{"formula": "β-cristobalite SiO2", "sg": "I-42d, #122", "case": "+2% biaxial strain in the (001) plane", "xc": "rSCAN", "reciprocal of the direction-averaged inverse hole effective mass [m_0]": 2.695, "strain energy E_s [meV per atom]": 0.291, "average of the two in-plane principal stresses (tension taken as positive) [GPa]": 0.797}
{"formula": "hexagonal LiNbO2", "sg": "P63/mmc, #194", "case": "at 16 GPa", "xc": "optB86b-vdW", "reciprocal of the direction-averaged inverse hole effective mass [m_0]": 0.597}